First-principles data

Formula	System	Method	Remark	¹⁷O quadrupolar coupling constant C_Q [MHz]
InGaZnO4 (amorphous, low density, 5.24 g/cm³)	O atom (bonded to 1 In, 1 Ga and 1 Zn; to 2 In and 1 Ga without the defect; 2.34 Å from the defect) at an O vacancy (charge +2; the missing O was bonded to 2 Ga and 2 Zn; nearest metals Zn at 1.8 Å, Zn at 2.5 Å, Ga at 2.5 Å, Ga at 2.6 Å and Zn at 3.5 Å)	LAK on r2SCAN geometries	such values missed their lab check; a learned potential made the glass; includes a lasting rearrangement of the glass	5.46